Simulation summary

Formula; Symmetry; Case; Method; Result
C6H12Cl2HgN4S3; P-1; -; HSE06+D3; "ρ_calc 2.460 g/cc; mean NN distance 1.309 Å; lattice parameter a 7.708 Å; b-axis length 8.826 Å; c-axis lattice parameter 11.12 Å; mean first-shell distance at the S site 1.665 Å"
Zn3PrBi2; P-3m1; under biaxial strain of +1.2% in the (0001) plane; DFT-HSE06; magnetic moment 0.35 μ_B/atom
CrPd3; I4/mmm; at a pressure of 10 GPa; r2SCAN+SOC; magnetic moment 0.82 μ_B/atom
TiInCl6; R-3; -; SevenNet-l3i5 (machine-learned potential); bulk modulus B0 18 GPa
CaRhCoP2; I-4m2; under biaxial strain of +0.75% in the (100) plane; DFT-PBEsol; magnetic moment 0.12 μ_B/atom
calcite-type indium borate; R-3c; under uniaxial strain of +1% in the [1-100] direction; DFT-r2SCAN; electron effective mass 0.44 m₀
molybdenum monocarbide (MoC); P6_3/mmc; -; MACE-MPA-0 (machine-learned potential); volume 11.8 Å3/atom
ZrS2; P63mc; -0.5% biaxial strain in the (0001) plane; SCAN+rVV10; volume 23.1 Å3/atom
Ti2WSn; Cmcm; +0.75% shear strain between [010] and [001]; DFT-r2SCAN; "mean NN distance 2.739 Å; shortest Sn nearest-neighbour distance 2.758 Å; longest Sn–X distance (X = first-shell neighbor) 3.156 Å"
YScCSe; P6_3mc; -; DFT-PBEsol; bulk modulus B0 113 GPa
InGaAlN3; P3m1; -; DFT-PBEsol; Debye characteristic temperature from elastic data 547.2 K
Pt2FeCo; Imm2; -; DFT-r2SCAN; magnetic moment 1.49 μ_B/atom